Simulation summary

When a neutral Ni_Ag center (site 1 of 2) in monoclinic PtNi2Ag3O6 (C2/m) (36 atoms per supercell) is calculated with r2SCAN+rVV10, the electronic DOS in a window of about ±0.4 eV centered on the Fermi energy is 0.324 states/eV per atom, the spin polarization near the Fermi level is 60.19 %, the total magnetic moment per cell is 11.14 μ_B and the largest on-site spin moment is 1.494 μ_B.
We ran MS-PBEl on monoclinic Pt3Ge (C2/m) and found that its electronic DOS in a window of about ±0.4 eV centered on the Fermi energy is 0.358 states/eV per atom.
When a Sc_In center in rhombohedral Ti3InS6 (R-3) (1 out of 4) is calculated with HSE06 hybrid DFT (remark: doubtful), the electronic DOS in a window of about ±0.4 eV centered on the Fermi energy is 0.320 states/eV per atom.
We ran r2SCAN meta-GGA on a neutral Y_Ga center in hexagonal YRuGa (P-6m2) (36 atoms per supercell) and found that its electronic DOS in a window of about ±0.4 eV centered on the Fermi energy is 0.637 states/eV per atom.
We ran GGA-PBEsol on a neutral Y-on-W antisite in Y3WO7 (C2221) (44-atom cell) and found that its electronic DOS in a window of about ±0.4 eV centered on the Fermi energy is 0.178 states/eV per atom.
We ran BEEF-vdW on a neutral V_La center (8-fold site) in monoclinic La2CoGe2 (C2/m) (30 atoms per supercell) and found that its electronic DOS in a window of about ±0.4 eV centered on the Fermi energy is 0.910 states/eV per atom.
We ran HSE06 hybrid DFT on Sc2FeSi2 (C2/m) and found that its electronic DOS in a window of about ±0.4 eV centered on the Fermi energy is 0.395 states/eV per atom.
We ran AM05 on a neutral Pd vacancy (4-fold site) in Pd2P (P31m) (27-atom cell) and found that its electronic DOS in a window of about ±0.4 eV centered on the Fermi energy is 0.514 states/eV per atom.
When a Re_Mo center in rhombohedral Nb3Mo3AgAl (R3) (Re doping level: 16.7%) is calculated with HSE06 hybrid DFT, the electronic DOS in a window of about ±0.4 eV centered on the Fermi energy is 0.691 states/eV per atom.
When triclinic Mg5HfAu6 (P-1) is calculated with LDA+SOC, the electronic DOS in a window of about ±0.4 eV centered on the Fermi energy is 0.371 states/eV per atom.
When a neutral Ag-on-Al antisite in Co2NiAgAl4 (Cmmm) (32-atom cell) is calculated with TM, the electronic DOS in a window of about ±0.4 eV centered on the Fermi energy is 0.464 states/eV per atom.
We ran GGA-PBEsol on orthorhombic La4As2TeS (Imma) and found that its electronic DOS in a window of about ±0.4 eV centered on the Fermi energy is 0.422 states/eV per atom.
When H substituting for O (site 2 of 2) in Ba2Ir3O9 (I23) (1 in 18) is calculated with r2SCAN+SOC, the electronic DOS in a window of about ±0.4 eV centered on the Fermi energy is 0.422 states/eV per atom.
When a neutral V_Pt center in trigonal Pt2Al3 (P-3m1) (45 atoms per supercell) is calculated with GGA-PBEsol, the electronic DOS in a window of about ±0.4 eV centered on the Fermi energy is 0.212 states/eV per atom.
We ran GGA-PBEsol on Cu substituting for Ni in Ni3Si (Pm-3m) (1 in 24) and found that its electronic DOS in a window of about ±0.4 eV centered on the Fermi energy is 0.531 states/eV per atom.
We ran HSE12 on a Cd_Au center in triclinic Au2Cu13 (P-1) (1 out of 4) and found that its electronic DOS in a window of about ±0.4 eV centered on the Fermi energy is 0.221 states/eV per atom.